First-principles data

gas-phase dissociative electron attachment e⁻ + SiCpCl → SiCp + Cl⁻ by ωB97M-V//ωB97X-D3(BJ) (remark: not checked against measurements) => thermochemical threshold Eth(0 K) 1.03 eV